First-principles data

With HSE06 on r²SCAN geometries, we obtain for amorphous InGaZnO4 of low density (5.53 g/cm³) (defect-free) (remark: such values missed their lab check; a learned potential made the glass) a mean size of the quadrupole coupling C_Q of ⁶⁷Zn (highest of 8 quenched samples) of 27.7 MHz, a scatter (1σ) of the mean size of the quadrupole coupling C_Q of ⁶⁷Zn (over 8 quenched samples) of 1.9 MHz, a mean size of the quadrupole coupling C_Q of ⁷¹Ga (mean over 8 quenched samples) of 16.9 MHz, a mean size of the quadrupole coupling C_Q of ⁷¹Ga (lowest of 8 quenched samples) of 15.1 MHz, a mean size of the quadrupole coupling C_Q of ⁷¹Ga (highest of 8 quenched samples) of 18.2 MHz and a scatter (1σ) of the mean size of the quadrupole coupling C_Q of ⁷¹Ga (over 8 quenched samples) of 1.0 MHz.